Calculated properties

r²SCAN on r²SCAN+rVV10 geometries predicts that a surface Pt atom (bonded to 9 Pt, and to F of the adsorbate; 0.1 Å above the adsorbate-free surface's top heavy atom) beside the adsorbed product of the step WF6 → WF5* + F* on bare Pt(111) (coverage 0.94 per nm²) (remark: the program warned about the relaxation's electronic state; the product may have lower forms) has a Pt Bader charge (ground state) of 0.31 e and a Pt Bader charge (core-hole state, incl. hole charge) of 0.29 e.